Li2HCl (space group R-3m), (10-10) surface, 5.8 Å film by r2SCAN -> specific surface energy 0.2 J m⁻²
CdGeN₂ (space group #156), at a (0001) biaxial strain of +1%, indices referred to the ordered structure's axes by r2SCAN (remark: doubtful) -> density of states N(E) averaged over approximately E_F ± 0.4 eV 0.109 states/eV per atom
MoHfTi₂C₄ (space group #10), Hf_Mo (q = 0), simulation box of 32 atoms by r2SCAN -> density of states N(E) averaged over approximately E_F ± 0.4 eV 0.300 states/eV per atom
Mo₂CSi (space group #31), (1 0 0) surface plane, film thickness 7.5 Å by r2SCAN -> work function φ 4.4 eV
ZnCdGe₂O₆ (space group #146) by HSE06@PBE -> computed widest band gap in the vicinity of the Fermi level 3.630 eV, computed energy separation between the highest filled and lowest empty states 3.630 eV
ordered ZnS₀.₆Te₀.₄ (space group #5) by HSEsol -> computed widest band gap in the vicinity of the Fermi level 2.530 eV, computed energy separation between the highest filled and lowest empty states 2.530 eV
AlLiSi (space group #129), (0 0 1) surface plane, film thickness 13.2 Å by RPBE+D3 -> work function φ 2.8 eV
AuCu3-type In₃Sc by MACE-MPA-0 (machine-learned potential) -> enthalpy of formation -0.3 eV per atom
ZnSiCl6 (space group R-3), neutral Zn vacancy, 32-atom cell by r2SCAN -> average outward displacement of the defect's nearest neighbors 0.093 angstrom, maximum host-atom displacement 0.117 angstrom
ordered In₀.₄Ga₀.₆N (space group #5), V_N (q = 0) (site 1 of 3), supercell size: 30 atoms, reference: pure elements by MACE-MPA-0 (machine-learned potential) -> E_form 2.6 eV
wurtzite MgO (space group #186), (112̄0) surface plane, film thickness 5.0 Å by MACE-MPA-0+D3(BJ) (machine-learned potential) -> specific surface energy 1.7 J m⁻²; vs lab value: MgO (phase not stated): surface energy = 1.2 J/m² (single crystal, effective cleavage initiation energy, approximate mean, precracked and tested at 77 K, double-cantilever beam cleavage)
Ga2AlAs3 (space group P3m1), neutral Ga vacancy (site 1 of 2), 24-atom cell by PBEsol -> average outward displacement of the defect's nearest neighbors -0.254 angstrom, maximum host-atom displacement 0.343 angstrom